Simulation summary

4H-SiC, Na_C, 4H, Na on the C(h) site, relaxed off-center into an interstitial–vacancy-like configuration, q = +2, 1 unpaired electron / PBEsol (remark: from a small supercell, whose images affect the defect strongly) / shortest Na–Si distance among the neighbors of Na and of its initial site 2.29 angstrom / length of each of the 2nd through 3rd shortest Na–Si contacts, counting neighbors of Na and of its unrelaxed position 2.40 angstrom / length of each of the 2 shortest Na–C contacts, counting neighbors of Na and of its unrelaxed position 2.42 angstrom / Na···C contact distance for the 3rd to 4th closest of the C atoms adjacent to Na or to its site before relaxation 2.44 angstrom / distance r(Na–Si) to the 4th nearest Si (counting atoms neighbouring Na or its site before relaxation) 2.99 angstrom